Si1 Ti3 in P42/n, tetragonal was studied in r²SCAN, where its density of electronic states g(E) within roughly 0.4 eV on either side of the Fermi level equals 1.049 states/eV per atom.

Within PBE+D3(BJ), NbW3S2Se6 in Pm is found to have a density of electronic states g(E) within roughly 0.4 eV on either side of the Fermi level of 0.259 states/eV per atom.

Co1 Fe3 Mn1 Ni3 in Pmm2, orthorhombic (P = 9 GPa) was studied in revPBE, where its density of electronic states g(E) within roughly 0.4 eV on either side of the Fermi level equals 1.195 states/eV per atom, its spin polarisation in the vicinity of the Fermi level equals -24.72 % and its maximum local spin moment equals 2.825 μ_B.

C2 Hf1 W3 in P63/mmc, hexagonal (-2% (0001) biaxial strain) was studied in WC, where its density of electronic states g(E) within roughly 0.4 eV on either side of the Fermi level equals 0.681 states/eV per atom, its E(ε) − E(0) equals 14.83 meV atom⁻¹ and its mean in-plane stress σ∥ (positive = tensile) equals -9.387 GPa.

Within PBE, Au2 La1 in Imma, orthorhombic is found to have a density of electronic states g(E) within roughly 0.4 eV on either side of the Fermi level of 0.705 states/eV per atom.

Y3Ni13B2 in P6/mmm was studied in LDA (VWN), where its density of electronic states g(E) within roughly 0.4 eV on either side of the Fermi level equals 0.777 states/eV per atom and its maximum local spin moment equals 0.000 μ_B.

Ni1 Si8 Ti7 in Pm, monoclinic was studied in r²SCAN, where its density of electronic states g(E) within roughly 0.4 eV on either side of the Fermi level equals 0.545 states/eV per atom.

Within PBEsol, ordered ZrW0.5Mo1.5N3 in P3m1, trigonal (-2% (11-20) biaxial strain) is found to have a density of electronic states g(E) within roughly 0.4 eV on either side of the Fermi level of 0.371 states/eV per atom, an E(ε) − E(0) of 18.90 meV atom⁻¹ and a mean in-plane stress σ∥ (positive = tensile) of -14.50 GPa.